DFT results

Compound & Symmetry & System & Theory & Result \\
\hline
LaNiGe & P63/mmc & neutral Ni vacancy, 24-atom cell, from the pure elements & r²SCAN & formation energy E$_{f}$ 0.80 eV \\
Al$_{3}$CuY$_{3}$Si$_{2}$ & P$\bar{6}$2m, hexagonal & (10$\bar{1}$0) face, 17.8 Å thick layer & HSE06 & mean density of states in a window of roughly ±0.2 eV centred on E$_{F}$ 0.327 states/eV per atom \\
Al$_{7}$P$_{3}$As$_{4}$ & R3m, rhombohedral & Si$_{\mathrm{Al}}$ (site 2 of 7), 1 out of 21 & r²SCAN & calculated largest energy gap near the Fermi level 1.475 eV; calculated E$_{LUMO}$ − E$_{HOMO}$ 0.000 eV \\
ZnHgS$_{2}$ & - & (110)-oriented film, film thickness ~8 Å, plane indexed on the ordered lattice, Te replacing the outermost S atoms & HSE06 & ionization energy 5.89 eV \\
CoSb2-type IrN$_{2}$ & - & Be$_{\mathrm{N}}$ (site 1 of 2), 1 out of 24 & PET-MAD-S 1.6 (machine-learned potential) & ΔE$_{sub}$ 1.14 eV \\
PtCo$_{2}$Y$_{5}$ & Fmmm, orthorhombic & Zn$_{\mathrm{Co}}$, 1 out of 8 & optB88-vdW & mean density of states in a window of roughly ±0.4 eV centred on E$_{F}$ 1.018 states/eV per atom \\
Cr2AgS4 & I41/amd & - & HSE06 & maximum local spin moment 2.982 μ_B \\
TaNb2CrN2 & P4/nmm & (100) surface, 7.6 Å film & MACE-MPA-0 (machine-learned potential) & specific surface energy 2.24 J m⁻² \\